First-principles data

Crystal, Space group, Functional, Remark, Result
Sc2EuO4I, #123, DFT-PBEsol, -, elastic constant C11 206.7 GPa; elastic constant C12 77.71 GPa; elastic constant C13 22.49 GPa; elastic constant C33 93.12 GPa; elastic constant C44 -3.99 GPa; largest spin moment on one atom 6.042 μB
intermetallic IrCuAl4, #97, PET-OMat-S (machine-learned potential), -, elastic constant C11 141.4 GPa; elastic constant C12 144.5 GPa; elastic constant C13 78.47 GPa; elastic constant C33 170.0 GPa; elastic constant C44 14.93 GPa
intermetallic PdCuGa2, #225, SevenNet-0 (machine-learned potential), -, elastic constant C11 113.1 GPa; elastic constant C12 128.5 GPa; elastic constant C44 16.13 GPa
Au2GeSb, #166, PET-OMAD-S (machine-learned potential), doubtful: it relaxed to a cell whose proportions differ from the given one's by over 8%, elastic constant C11 131.8 GPa; elastic constant C12 86.69 GPa; elastic constant C13 84.60 GPa; elastic constant C33 100.1 GPa; elastic constant C44 26.89 GPa
intermetallic Au2AgCuIn2, #115, PET-OMat-S (machine-learned potential), doubtful: the cell is unstable against strain in DFT, elastic constant C11 66.66 GPa; elastic constant C12 72.68 GPa; elastic constant C13 71.23 GPa; elastic constant C33 85.62 GPa; elastic constant C44 11.34 GPa
SrCP2, #166, PET-OMAD-S (machine-learned potential), -, elastic constant C11 30.25 GPa; elastic constant C12 24.81 GPa; elastic constant C13 24.73 GPa; elastic constant C33 42.36 GPa; elastic constant C44 -2.16 GPa
Ta2SiC, R-3m, DFT-PBEsol, doubtful: the cell is unstable against strain in DFT, elastic constant C11 287.1 GPa; elastic constant C12 167.4 GPa; elastic constant C13 185.1 GPa; elastic constant C33 275.7 GPa; elastic constant C44 -42.33 GPa
K2LiSb, F-43m, optB88-vdW, doubtful: the cell is unstable against strain in DFT, elastic constant C11 31.27 GPa; elastic constant C12 13.71 GPa; elastic constant C44 -4.09 GPa